First-principles data

r2SCANh predicts that La3Ga5SnO14 (space group P321) (-3% biaxial strain in the (0001) plane) has a theoretical band gap of 5.09 eV. As measured, unstrained La3Ga5SnO14 (langasite family, P321) has a band gap of 4.6 eV.
hybrid DFT (HSE06) gives Y2PtPd3 (space group R-3m) a theoretical band gap of 0.00 eV.